Computed values

PBEsol run on CoH₆Pt [R-3, No. 148] (remark: without LO-TO splitting) finished: highest phonon wavenumber at q = 0 (without LO–TO splitting) = 1922 cm⁻¹